Simulation summary

[r2SCAN molecular dynamics] initially bare monoclinic HfO2(-111), then modified (added HCl: 3.1 per nm²), recoil ejection of HfCl from the surface, kick along the outward normal to the group HfCl as a whole, which has 5 Hf-O bonds to the surface and whose Hf lies 2.47 Å below the highest atom, 1.31 nm² cell at 0 K, one trajectory after a recoil of 25.35 eV, the departing fragment being the kicked atoms with any ligands that hung on them, less any that have broken away: E_kin,n of the outgoing fragment at 98.8 fs = 7.18 eV, E_kin,n of the outgoing fragment at 119.8 fs = 5.70 eV, E_kin,n of the outgoing fragment at 143.8 fs = 3.98 eV, E_kin,n of the outgoing fragment at 173.8 fs = 2.64 eV, E_kin,n of the outgoing fragment at 205.3 fs = 2.77 eV, E_kin,n of the outgoing fragment at 238.3 fs = 2.39 eV